RuW (P-6m2) was studied in SevenNet-0 (machine-learned potential), where its lowest optical phonon at the zone centre (negative if imaginary) equals 67.79 cm⁻¹.

Within PBE, AsCuK₂ (Cmcm) ((001) plane strained biaxially by -0.75%) is found to have a lowest optical phonon at the zone centre (negative if imaginary) of 61.58 cm⁻¹.

Within PBEsol, CdRbSb (P4/nmm) ((001) plane strained biaxially by +2.4%) is found to have a lowest optical phonon at the zone centre (negative if imaginary) of 41.22 cm⁻¹.

Within LDA, ordered Mg₀.₅Hg₀.₅S (R3m) (-2.4% axial strain along [11-20] at fixed cross-section) is found to have a lowest optical phonon at the zone centre (negative if imaginary) of 39.16 cm⁻¹.

Within PET-MAD-S 1.6 (machine-learned potential), HHg₂P (R3m) is found to have a lowest optical phonon at the zone centre (negative if imaginary) of -336.1 cm⁻¹.

ScNbH2 (Pmmm) (+1.6% uniaxial strain along [100]) was studied in PBEsol, where its lowest optical phonon at the zone centre (negative if imaginary) equals 144.2 cm⁻¹.

Within PET-OMAD-S (machine-learned potential), Cd₄KP₃ (R-3m) is found to have a lowest optical phonon at the zone centre (negative if imaginary) of 36.72 cm⁻¹.

ordered In₀.₅Ga₀.₅S₀.₅Se₀.₅ (P-6m2) was studied in r2SCAN+rVV10, where its lowest optical phonon at the zone centre (negative if imaginary) equals 19.57 cm⁻¹.

Within PET-MAD-S 1.6 (machine-learned potential), AlMg₂Pd (F-43m) is found to have a lowest optical phonon at the zone centre (negative if imaginary) of 120.7 cm⁻¹.

Within rigid-ion Morse (force field), ordered Ba₀.₅Ca₀.₅SnO₃ (P4/mmm) is found to have a lowest optical phonon at the zone centre (negative if imaginary) of -42.30 cm⁻¹.

Ga3AlAs4 (Pmm2) (+1% biaxial strain in the (100) plane) was studied in PET-OMAD-S (machine-learned potential), where its lowest optical phonon at the zone centre (negative if imaginary) equals 67.44 cm⁻¹.

hafnium silicate (HfSiO₄) (Cmmm) was studied in CHGNet 0.3.0 (machine-learned potential), where its lowest optical phonon at the zone centre (negative if imaginary) equals 157.9 cm⁻¹.

Within MACE-MPA-0 (machine-learned potential), AlGaInP₃ (Imm2) is found to have a lowest optical phonon at the zone centre (negative if imaginary) of 76.80 cm⁻¹.

Within PBEsol, Cs₂F₆Pd (Fm-3m) (fixed Rb₂PdF₆ cell) is found to have a lowest optical phonon at the zone centre (negative if imaginary) of 73.99 cm⁻¹.

CuAu-ordered copper indium diselenide (external pressure of 2 GPa) was studied in PET-MAD-S 1.6 (machine-learned potential), where its lowest optical phonon at the zone centre (negative if imaginary) equals 48.45 cm⁻¹.

tetrataenite (FeNi) ((001) plane strained biaxially by -4.5%) was studied in PBEsol, where its lowest optical phonon at the zone centre (negative if imaginary) equals 205.8 cm⁻¹.